Simulation summary

r2SCAN+D3(BJ)-ATM predicts that the (010) facet of CuP4 (space group #14) (9.7 Å thick layer) has a surface energy of 0.8 J/m². Measurements on ZnTe (F-43m) find an electron mass of 0.116 m_e (magneto-optical). mTASK gives zinc telluride (ZnTe) (space group #166) (remark: doubtful) a mean electron effective mass of 0.18 electron masses. HSE06 predicts that Cu at the Cd position in CdInGaO4 (space group #8) (substitution level 1/4) has a theoretical widest gap near the Fermi level of 2.009 eV, a theoretical gap between filled and empty levels of 2.009 eV, a net spin moment of the cell of 1 μB and a largest spin moment on one atom of 0.763 μB. r2SCAN+rVV10 gives the (001) facet of NbPt6Ni2 (space group #12) (11.5 Å thick layer) a theoretical band gap of 0.0 eV. v2-sregTM predicts that the (110) facet of TiNbMoAl (space group #99) (6.9 Å thick layer) has a theoretical band gap of 0.0 eV. r2SCAN+rVV10 gives Si at the Sn position in D019 Fe3Sn (16.7% Si doping) a density of states within about 0.4 eV of the Fermi level of 0.539 states/eV per atom, a spin polarisation near the Fermi level of -30.62 %, a net spin moment of the cell of 46.97 μB and a largest spin moment on one atom of 2.758 μB. r2SCAN+rVV10 gives Ag at the Cu position in TaNb4Cu4Si4 (space group #87) (substitution level 1/8) (remark: doubtful: it includes the strain energy of another functional's geometry) a substitution energy of 1.1 eV. PBEsol gives W at the Ru position in ruthenium dinitride (RuN2) (space group #58) (substitution level 1/8) a density of states within about 0.4 eV of the Fermi level of 0.371 states/eV per atom.